Crystal & Space group & Theory & Remark & A$_{FS}$ (sum of spin-up and spin-down) [Å⁻²] & v$_F$ (Fermi-surface average) [×10⁵ m/s] & g(E$_F$), electronic density of states per atom at the Fermi level [states/(eV atom)] \\
\hline
AuIn2 & Fm-3m & r²SCAN + spin-orbit coupling & not checked against measurements & 26.5 & 12.2 & 0.334 \\
ε-Ti$_2$N & - & DFT (r2SCAN) & not checked against measurements & 23.7 & 4.10 & 0.453 \\